r²SCAN shifted to the HSE06 gap predicts that SrEu2V2O8 (R-3m) has an ordinary refractive index at 589 nm of 2.67 and a n (E ∥ c, λ = 589 nm) of 3.55.
r²SCAN+rVV10 shifted to the HSE06 gap gives SbAsTe3 (Pnma) a na(589 nm) of 5.10, a refractive index n along [010] at λ = 589 nm of 5.24 and a n (E ∥ c, λ = 589 nm) of 6.20.
r²SCAN shifted to the HSE06 gap gives Li3SbSe3 (R3c) an ordinary refractive index at 589 nm of 2.74 and a n (E ∥ c, λ = 589 nm) of 2.43.
r²SCAN+rVV10 shifted to the HSE06 gap gives As2Se2S (R-3m) an ordinary refractive index at 589 nm of 7.14 and a n (E ∥ c, λ = 589 nm) of 5.60. As measured, As2Se2S (amorphous) has a refractive index of 2.7 (at 1550 nm).
r²SCAN+U shifted to the HSE06 gap gives Ba2La2Mn4O11 (Cmmm) a na(589 nm) of 2.69, a refractive index n along [010] at λ = 589 nm of 2.47 and a n (E ∥ c, λ = 589 nm) of 2.65.
r²SCAN shifted to the HSE06 gap predicts that alpha-cesium perrhenate (I4_1/amd) has an ordinary refractive index at 589 nm of 1.80 and a n (E ∥ c, λ = 589 nm) of 1.79.
r²SCAN shifted to the HSE06 gap predicts that Na4Y3US8 (R-3m) has an ordinary refractive index at 589 nm of 1.93 and a n (E ∥ c, λ = 589 nm) of 2.12.
r²SCAN shifted to the HSE06 gap predicts that Ca6Mg5Al2Si11O36 (P1) has a refractive index at 589 nm at 41° to the c axis of 1.66, a principal refractive index at 589 nm (47° from a) of 1.68 and a refractive index at 589 nm at 49° to the c axis of 1.69.
r²SCAN+rVV10 shifted to the HSE06 gap predicts that C15H10Cl2N4O2 (P-1) has a refractive index for 589 nm light polarised at an angle of 40° to the b-axis of 1.64, a principal refractive index at 589 nm (43° from a) of 1.98 and a refractive index at 589 nm at 22° to the c axis of 1.99.
r²SCAN+rVV10 shifted to the HSE06 gap gives alpha-metaboric acid (H3B3O6) a na(589 nm) of 1.56, a refractive index n along [010] at λ = 589 nm of 1.42 and a n (E ∥ c, λ = 589 nm) of 1.56. As measured, H3B3O6 (Pnma) has a refractive index of 1.507 (orthorhombic, HBO2-III, at 589 nm, greatest principal value) and a refractive index of 1.378 (orthorhombic, HBO2-III, at 589 nm, least principal value).
r²SCAN shifted to the HSE06 gap predicts that ZnBeS2 (P-4m2) has an ordinary refractive index at 589 nm of 2.33 and a n (E ∥ c, λ = 589 nm) of 2.36.
r²SCAN shifted to the HSE06 gap predicts that Ca5P8 (C2/m) has a refractive index n for 589 nm light polarised normal to (001) of 3.21, a refractive index n along [010] at λ = 589 nm of 3.41 and a na(589 nm) of 3.41.
r²SCAN shifted to the HSE06 gap predicts that NaCoZnH6 (P312) has an ordinary refractive index at 589 nm of 2.04 and a n (E ∥ c, λ = 589 nm) of 1.79.
r²SCAN shifted to the HSE06 gap gives Mg2TeSe (P4/mmm) an ordinary refractive index at 589 nm of 2.79 and a n (E ∥ c, λ = 589 nm) of 2.78.
r²SCAN shifted to the HSE06 gap gives strontium metaniobate (Pbam) a na(589 nm) of 2.11, a refractive index n along [010] at λ = 589 nm of 2.17 and a n (E ∥ c, λ = 589 nm) of 2.28.
r²SCAN+U shifted to the HSE06 gap predicts that Cu2Mn(PO4)2 (P1) has a refractive index at 589 nm at 48° to the c axis of 1.82, a refractive index for 589 nm light polarised at an angle of 24° to the b-axis of 1.89 and a principal refractive index at 589 nm (47° from a) of 2.18.